Simulation summary

At the GGA-PBEsol level, Li2CdSiTeSe3 in Cm shows a formation energy of -0.71 eV per atom.
According to HSE, Be2SeTe in I-42d (remark: doubtful: it includes the strain energy of another functional's geometry) has a formation energy of -0.69 eV per atom.
According to MACE-MPA-0 (machine-learned potential), Zr3Pd2NiAl3 in P-62m (remark: doubtful: it relaxed to a cell whose proportions differ from the given one's by over 8%) has a formation energy of -0.73 eV per atom.
According to r²SCAN, Ag2CdSiS4 in Pmn2_1 has a formation energy of -0.60 eV per atom.
According to r2SCAN+SOC, TiSiNbGe3 in C2 (remark: doubtful: it includes the strain energy of another functional's geometry) has a formation energy of -0.39 eV per atom.
At the SevenNet-0 (machine-learned potential) level, Co6BSiGe in P-6 (remark: doubtful: it relaxed to a cell whose proportions differ from the given one's by over 8%) shows a formation energy of -0.33 eV per atom.
At the TPSS level, PtPdSe4 in C2/m (remark: doubtful: it includes the strain energy of another functional's geometry) shows a formation energy of -0.26 eV per atom.
At the SevenNet-l3i5+D3(BJ) (machine-learned potential) level, Ba2Sr4TiO8 in I4/mmm shows a formation energy of -2.79 eV per atom.
According to TM, Zr2Sb in I4/mmm (remark: doubtful: it includes the strain energy of another functional's geometry) has a formation energy of -0.77 eV per atom.
At the GGA-PBEsol level, Na2TaVSe4 in P-6m2 shows a formation energy of -0.93 eV per atom.
According to HSE, Pd5Zn6 in C2/m (remark: doubtful: it includes the strain energy of another functional's geometry) has a formation energy of -0.63 eV per atom.
At the DFT-LDA level, BeO2 in Pa-3 (remark: doubtful: it includes the strain energy of another functional's geometry) shows a formation energy of -1.80 eV per atom.